Calculated properties

Q: What does r2SCAN+SOC give for AuLiBr₂ (R3̄m)?
A: The r2SCAN+SOC band gap is 2.55 eV.

Task: estimate the r2SCAN+SOC result for ZrAgRbTe₃ (P2₁/m).
Answer: r2SCAN+SOC band gap 0.21 eV

Q: What does r2SCAN+SOC give for C14H10CdN6O6 (C2/c)?
A: The r2SCAN+SOC band gap is 2.34 eV.

Q: What does r2SCAN+SOC give for ZnMgNa₂F₆ (P2₁/c)?
A: The r2SCAN+SOC band gap is 6.21 eV.

Q: What does r2SCAN+SOC give for BeCu₂Br₄ (I4̄2m)?
A: The r2SCAN+SOC band gap is 2.30 eV.

Q: What does r2SCAN+SOC give for ZrLi₂TeO₆ (R3)?
A: The r2SCAN+SOC band gap is 3.75 eV.
In the lab, it shows a band gap of 4.06 eV.

Q: What does r2SCAN+SOC give for WLaRaKO₆ (F4̄3m)?
A: The r2SCAN+SOC band gap is 2.97 eV.

Q: What does r2SCAN+SOC give for ZnLi₆Br₈ (Fm3̄m)?
A: The r2SCAN+SOC band gap is 3.87 eV.